{"formula": "a-In-Zn-O (cation ratio In:Zn = 1:3)", "case": "In atom (bonded to 5 O; 3.63 Å from the defect) at an O vacancy holding two H (charge 0; as two H on metals; the missing O was bonded to 4 Zn; nearest metals Zn at 1.7 Å, Zn at 2.0 Å, Zn at 2.5 Å, Zn at 3.1 Å and Zn at 3.4 Å)", "xc": "HSE06 on r2SCAN geometries", "remark": "such values missed their lab check, which had only other elements; a learned potential made the glass; includes a lasting rearrangement of the glass", "quadrupole coupling C_Q of ¹¹⁵In [MHz]": -223}
{"formula": "amorphous In-Ga-Zn oxide (In:Ga:Zn = 3:2:1)", "case": "In atom (bonded to 5 O; 3.86 Å from the defect) at an O vacancy holding one H (charge +1; as H on metal; the missing O was bonded to 2 In, 1 Ga and 1 Zn; nearest metals In at 2.0 Å, In at 2.1 Å, Ga at 2.7 Å, Zn at 2.9 Å and Zn at 3.0 Å)", "xc": "HSE06 on r2SCAN geometries", "remark": "such values missed their lab check, which had only other elements; a learned potential made the glass", "quadrupole coupling C_Q of ¹¹⁵In [MHz]": 234}
{"formula": "In-Ga-Zn oxide (amorphous, 3:1:2 metal atomic ratio)", "case": "In atom (bonded to 5 O and 1 H; to 6 O without the defect; 2.00 Å from the defect) at an O vacancy with one H 4.4 Å away (charge -1; as H on metal; the missing O was bonded to 3 In; the metals nearest to the vacant site are In at 1.5 Å, In at 2.2 Å, Ga at 2.5 Å, In at 2.7 Å and In at 3.5 Å)", "xc": "LAK on r2SCAN geometries", "remark": "such values missed their lab check, which had only other elements; a learned potential made the glass; it may ionize in a larger cell; metals trap two of the electrons, and in HSE06 such forms are almost never as stable as charge +1; includes a lasting rearrangement of the glass", "quadrupole coupling C_Q of ¹¹⁵In [MHz]": 144}
{"formula": "a-In-Ga-O (cation ratio In:Ga = 1:2)", "case": "In atom (bonded to 6 O; to 5 O without the defect; 3.65 Å from the defect) at an O vacancy holding one H (charge +1; as H on metal; the missing O was bonded to 1 In and 2 Ga; nearest metals Ga at 1.7 Å, In at 2.2 Å, Ga at 2.4 Å, In at 3.2 Å and Ga at 3.6 Å)", "xc": "r2SCAN meta-GGA", "remark": "such values missed their lab check, which had only other elements; a learned potential made the glass", "quadrupole coupling C_Q of ¹¹⁵In [MHz]": 240, "field-gradient asymmetry η": 0.62}